DFT results

## (100) Zr₃Fe surface (Cmcm, No. 63), t_film = 8.1 Å
HSE results
density of states within about 0.2 eV of the Fermi level: 0.685 states/eV per atom
spin polarisation near the Fermi level: -9.44 %
largest spin moment on one atom: 2.806 μB

## (010) K₅AuCl₄ surface (C2/m, No. 12), t_film = 4.4 Å
r2SCAN+rVV10 results
ionization potential: 5.16 eV